Crystal	Theory	Relative energy vs. the R3m polymorph [meV/atom]
2H-SiC	SevenNet-0 (machine-learned potential)	4.96